Computed values

Ba₃PbCa₄Te₈ (I4/mmm) by B3PW91 -> computed E_g 2.89 eV
PdPb₄ (Ccce) by DFT (PBEsol) -> computed E_g 0.00 eV